Calculated properties

Within ωB97M-V/C-PCM//B3LYP-D4 with no outer waters, the aqueous equilibrium [CeF4(H2O)2]⁻ + F⁻ ⇌ [CeF5]²⁻ + 2 H2O (remark: the same calculation in ωB97M-V/SMD missed its lab check) is found to have a log10 of the complex formation constant at 25 °C of 10.3.

Within ωB97M-V/SMD//B3LYP-D4 with no outer waters, the aqueous ligand exchange [In(H2O)6]³⁺ + C4H5NO4²⁻ → [In(C4H5NO4)(H2O)3]⁺ + 3 H2O (ligand, in any protonation state: L-aspartate) (remark: this method missed its lab check; the method's mean absolute error on like measurements is 8.1 log units) is found to have a log10 of the complex formation constant at 25 °C of 28.3 and a ΔrG° at 25 °C of -161.3 kJ mol⁻¹.